Computed values

## a free-standing (0001) film of 6 cation layers cut from wurtzite (P63mc) ZnO, 2×2 cell, with 2 × (OH⁻ added on the positive face and H⁺ added on the negative face) per 36 Å² cell
r²SCAN+rVV10 results
remark: not checked against measurements; the bare film is only metastable
H2O uptake energy of the bare film, normalised to the number of charge pairs placed on its faces (negative if favourable): -3.107 eV

## solid Cu3(C5BrF6N2)3 (C5BrF6N2 has SMILES FC(F)(F)c1n[n-]c(C(F)(F)F)c1Br), molecular solid with P21/c symmetry, 8-formula-unit primitive cell, idealized ordered version of a disordered crystal
rev-vdW-DF2 results
d_avg(Cu–N): 1.858 Å
smallest intermolecular F–C separation: 2.90 Å
smallest intermolecular Br–F separation: 3.05 Å
minimum intermolecular F–F distance: 2.74 Å
smallest intermolecular Br–Cu separation: 3.34 Å

## interstitial H near the SiO2/GaN(1-100) interface, amorphous SiO2 layer, 4.6 Å away from interface 1, bonded to 1 oxygen when the charge is +1 and to 1 silicon when it is -1
TASK results
remark: one site in one model; one charge is only metastable; its depth differs with its charge; the same calculation in HSE06 missed its lab check
Fermi level position above the GaN VBM where the stable charge state changes between +1 and 0: 3.64 eV

## hafnium zirconate (HfZrO4) (#7), La-H pair (La_Hf–H_i), 0 charge state, polar o-phase, Hf and Zr ordered on alternate (001) planes
r²SCAN results
remark: such values missed their lab check
O 1s initial-state CLS (binding-energy scale, perfect-crystal reference) of one atom at a distance of 1.2 Å from the defect centre: 1.46 eV
O 1s initial-state CLS (binding-energy scale, perfect-crystal reference) of one atom at a distance of 2.1 Å from the defect centre: -0.26 eV
O 1s initial-state CLS (binding-energy scale, perfect-crystal reference) of one atom at a distance of 2.3 Å from the defect centre: -0.22 eV
O 1s initial-state CLS (binding-energy scale, perfect-crystal reference) of one atom at a distance of 2.5 Å from the defect centre: -0.22 eV
O 1s initial-state CLS (binding-energy scale, perfect-crystal reference) of one atom at a distance of 2.8 Å from the defect centre: -0.26 eV
O 1s initial-state CLS (binding-energy scale, perfect-crystal reference) of one atom at a distance of 2.9 Å from the defect centre: 0.08 eV

## clean Ru(0001), C atom (bonded to 3 H and C; one of 3 alike) of intact adsorbed dicobalt hexacarbonyl tert-butylacetylene, at a coverage of 0.63/nm²
RPBE ΔSCF on r²SCAN+rVV10 geometries results
remark: not checked against measurements; partly dissociated, with a bond stretched by over 18%; a charge-transfer final state, so the main line may lie higher
core-level C 1s binding-energy shift (relative to C bonded to 3 H and C in gaseous CCTBA, after adding the adsorbate-free surface's work function): -1.52 eV

## interstitial B at the Si-terminated CoSi2(111)–Ta-terminated WC-type TaN(0001) coincidence boundary, solute coverage 1 atom per 0.86 nm², 7:12 coincidence cell, 10.9° rotation, TaN strained -2.2% and -2.2%
r²SCAN results
remark: this method missed its lab check; an idealized interface, with no sites tried inside the TaN; it's nearly two separate defects in one place; on the faces it's nearly two separate defects; the conductor would break within itself first
Rice-Wang strengthening energy per solute atom (positive = strengthening, negative = embrittling), solute remaining on the CoSi2 surface: 0.29 eV
W_sep(segregated) − W_sep(clean) per unit area, solute on the CoSi2 fracture surface: 0.05 J m-2

## nitrided SiO2 on the (0001) and (000-1) faces of 4H-SiC, Si atom (bonded to 4 C at 1.87 to 1.96 Å; 2.5 Å from the defect's centre; 0.7 Å into the 4H-SiC from the interface at the Si face (0001) of 4H-SiC) at interstitial H (charge +1; 1.1 Å into the amorphous SiO2 from the interface at the Si face (0001) of 4H-SiC) in a stack
PBEsol ΔSCF on HSE06 geometries results
remark: atoms' shifts narrowly missed their lab check; one small model of the interface; the frozen core made Si's shifts 12% too large in test molecules
Si 2p core-level shift relative to the same atom in the defect-free structure: 0.60 eV
initial-state contribution to the Si 2p core-level shift relative to the same atom without the defect: 0.59 eV
final-state (screening) contribution to the Si 2p binding energy shift relative to the same atom in the defect-free structure: 0.01 eV

## fluorinated (-111) facet of m-HfO2 (θ_F = 18.3 nm⁻²), surface Hf atom (bonded to 4 F and 4 O; 2.2 Å below the adsorbate-free surface's top heavy atom) beside intact adsorbed H2S, at a coverage of 0.76/nm²
r²SCAN ΔSCF on r²SCAN+rVV10 geometries results
remark: its lab check passed, but had no case like this; the surface is metastable, as it has a lower form; its calibration, in a metal, may not carry over; a bond of the surface opens; less sure for a transition metal in a compound
Hf 4f7/2 BE (vs. E_vac of the adsorbate-free surface, one-point calibration to experiment): 24.81 eV